Formula, System, Method, "Distance from the Ru atom to its nearest neighbour, Te (charge -1) [Å]", Displacement of the Ru atom from the lattice site (charge -1) [Å]
ZnTe, Ru(Zn) defect, r²SCAN+rVV10, 2.63, 0.03